hybrid DFT (HSE06) predicts that Br replacing Cl (Br_{Cl}) in Ac2NOCl (space group P3m1) (1-in-9 replacement) has a substitution energy of 0.4 eV.